Within HISS, an iridium atom occupying a platinum lattice site (Ir$_\text{Pt}$) (next to 8 Pt and 4 W) in WPt$_6$Ni [P4/mmm] (1 in every 24 substituted) is found to have a density of states within about 0.4 eV of the Fermi level of 0.418 states/eV per atom, a spin polarisation near the Fermi level of -17.25 %, a net spin moment of the cell of 5.943 μB and a largest spin moment on one atom of 0.994 μB.
Within hybrid DFT (HSE06), a neutral hafnium monovacancy (V$_\text{Hf}$) (site 2 of 2) in Sc$_3$InHf$_2$N$_6$ [Pm] (24-atom host supercell) is found to have a density of states within about 0.4 eV of the Fermi level of 0.000 states/eV per atom.
Within HSE12s, a scandium atom occupying a zirconium lattice site (Sc$_\text{Zr}$) (site 2 of 2) in ZrMoN$_2$ [R-3] (1 in every 12 substituted) is found to have a density of states within about 0.4 eV of the Fermi level of 0.239 states/eV per atom.
Within HISS, a neutral silicon monovacancy (V$_\text{Si}$) (site 3 of 6) in SnSi$_6$CGe$_6$ [P1] (28-atom host supercell) is found to have a density of states within about 0.4 eV of the Fermi level of 0.135 states/eV per atom.